Simulation summary

When the (Al_Si–P_Si) defect complex in zircon-type HfSiO4 (charge +1, spin 1/2, about Cs symmetry, nucleus: P with 4 O at 1.54 Å, part of the defect, 5.23 Å from the atom with the most spin) is calculated with DD-PBE0 on HSE06 geometries, the site spin magnetisation (Voronoi-cell integration) is 0.000 electrons.